DFT results

Si(111) with a single hydrogen atom chemisorbed on each first-layer silicon atom, etch step (*Si)GeBr3 + HF(g) + H2O(g) → *SiH + GeBr3F(g) + H2O(g) (HF breaking the last Ge-Si back bond, with H2O as the proton's relay), in-plane cell area of 1.15 nm²
functional: r2SCAN+rVV10
remark: its k-points omit Γ, so the gap may be too wide
E<sub>LUMO</sub> of the reacted slab (E<sub>vac</sub> = 0, any gas product removed): -3.62 eV